DFT results

## F-terminated Si(100)-(2×1) (one F per dimer atom), one impact of a neutral 50 eV Ar atom, incident along the normal, on a line that passes 1.31 Å from Si 2.5 Å below the top and 0.63 Å from Si 3.9 Å below the top, slab at 0 K, depths below the host's highest atom, negative above it
r2SCAN molecular dynamics results
remark: one trajectory, not a mean
distance between the projectile and the closest atom at time 521 fs: 2.76 Å